{"compound": "TiV₃", "space_group": "Fm3̄m", "system": "Ti-site Mg (Mg_Ti), 1 in 8", "method": "HSE06", "substitution energy E_sub [eV]": 0.96}
{"compound": "strontium disilicide", "space_group": "P4₃32", "system": "Si-site Ge (GeSi), 1 in 16", "method": "LDA", "remark": "doubtful: it includes the strain energy of another functional's geometry", "substitution energy E_sub [eV]": -0.08}
{"compound": "Sn₂Sb₂Se₅", "space_group": "P3̄m1", "system": "Sb-site Si (SiSb), 1 in 8", "method": "r²SCAN+rVV10", "substitution energy E_sub [eV]": 0.77}
{"compound": "Hf₃Zr₂C₃N₂", "space_group": "Cm", "system": "C-site H (HC) (site 1 of 3), 1 in 9", "method": "PET-OMat-S (machine-learned potential)", "substitution energy E_sub [eV]": 1.46}
{"compound": "PtAuGa2", "space_group": "P-3m1", "system": "Cu substituting for Au, 1 in 9", "method": "PET-OMAD-S (machine-learned potential)", "substitution energy E_sub [eV]": 0.43}
{"compound": "BaAg₂Bi₂", "space_group": "P1̄", "system": "Ag-site In (InAg) (6-fold site), 1 in 12", "method": "HSE06", "substitution energy E_sub [eV]": -0.14}
{"compound": "Sc₄BBr₃Cl₂", "space_group": "P1̄", "system": "Br-site Se (SeBr) (site 1 of 2), 1 in 9", "method": "r2SCAN", "substitution energy E_sub [eV]": 0.13}
{"compound": "Zr₃InC", "space_group": "Cmcm", "system": "In-site Sn (SnIn), 1 in 6", "method": "r2SCAN", "substitution energy E_sub [eV]": -0.62}
{"compound": "Co₂Al₅", "space_group": "P6₃/mmc", "system": "Al-site vanadium (next to 6 Al and 6 Co), 1 in 20", "method": "r²SCAN+rVV10", "substitution energy E_sub [eV]": 0.65}
{"compound": "SrMgCu₂Si₂", "space_group": "P3̄m1", "system": "Mg-site Sn (SnMg), 1 in 4", "method": "TM", "remark": "doubtful: it includes the strain energy of another functional's geometry", "substitution energy E_sub [eV]": 1.12}
{"compound": "Hf₃S₂SeTe₃", "space_group": "Cm", "system": "Hf-site Bi (BiHf) (next to 2 S, 1 Se and 3 Te), 1 in 9", "method": "r2SCAN", "remark": "doubtful: it includes the strain energy of another functional's geometry", "substitution energy E_sub [eV]": 3.55}
{"compound": "In₃S₄", "space_group": "I4₁/amd", "system": "In-site Ru (RuIn) (6-fold site), 1 in 12", "method": "r2SCAN", "remark": "doubtful: it includes the strain energy of another functional's geometry", "substitution energy E_sub [eV]": -0.70}
{"compound": "Pb₂AlNbO₆", "space_group": "Fm3̄m", "system": "Pb-site Sn (SnPb), 1 in 8", "method": "AM05", "remark": "doubtful: it includes the strain energy of another functional's geometry", "substitution energy E_sub [eV]": 0.29}
{"compound": "triclinic niobium trisulfide", "system": "Nb-site Bi (BiNb) (site 1 of 2), 1 in 8", "method": "HSE06", "remark": "doubtful: it includes the strain energy of another functional's geometry", "substitution energy E_sub [eV]": 3.87}
{"compound": "Zr3O", "space_group": "P6322", "system": "Zn substituting for Zr, 1 in 18", "method": "PET-OMat-S (machine-learned potential)", "substitution energy E_sub [eV]": 0.88}
{"compound": "pyrite-type lead(IV) oxide", "system": "O-site Cl (ClO), 1 in 16", "method": "MS1", "remark": "doubtful: it includes the strain energy of another functional's geometry", "substitution energy E_sub [eV]": 1.03}
{"compound": "Sc₂AuAg₃", "space_group": "P4mm", "system": "Sc-site Zr (ZrSc) (next to 9 Ag and 1 Au), 1 in 8", "method": "r2SCAN", "substitution energy E_sub [eV]": 0.73}
{"compound": "Sc₄SbTe₃", "space_group": "C2/m", "system": "Te-site I (ITe) (site 1 of 2), 1 in 18", "method": "MS-B86bl", "substitution energy E_sub [eV]": 1.39}
{"compound": "LaAuS₂", "space_group": "C2/m", "system": "La-site Sr (SrLa), 1 in 9", "method": "PET-OMat-S+D3(BJ) (machine-learned potential)", "substitution energy E_sub [eV]": 1.21}
{"compound": "cubic antiperovskite Sr₃SnO", "system": "O-site P (PO), 1 in 7", "method": "HSE06", "substitution energy E_sub [eV]": 4.77}
{"compound": "SrMgIn₃", "space_group": "I4̄m2", "system": "In-site Ag (AgIn) (5-fold site), 1 in 15", "method": "r²SCAN+SOC", "remark": "doubtful: it includes the strain energy of another functional's geometry", "substitution energy E_sub [eV]": 0.16}
{"compound": "RbAgO2", "space_group": "Pmmm", "system": "F substituting for O, 1 in 16", "method": "LDA", "remark": "doubtful: it includes the strain energy of another functional's geometry", "substitution energy E_sub [eV]": -1.32}
{"compound": "La2BiO2", "space_group": "I4/mmm", "system": "Cl substituting for O, 1 in 10", "method": "SevenNet-0 (machine-learned potential)", "substitution energy E_sub [eV]": 3.14}
{"compound": "KRhTe₂", "space_group": "P3̄m1", "system": "Rh-site Co (CoRh), 1 in 9", "method": "optB88-vdW", "remark": "doubtful: it includes the strain energy of another functional's geometry", "substitution energy E_sub [eV]": 0.94}